First-principles data

1. C2H6Zn in P21/c, at p = 2 GPa: r2SCAN+rVV10 volume 8.0 Å³/atom
2. W4Nb5 in P-3m1: PET-MAD-S 1.6 (machine-learned potential) elastic constant C44 53.26 GPa, Poisson's ratio (Hill average) 0.348, longitudinal speed of sound in a polycrystal 4.213 km/s, transverse speed of sound in a polycrystal 2.033 km/s, elastic Debye temperature 263.8 K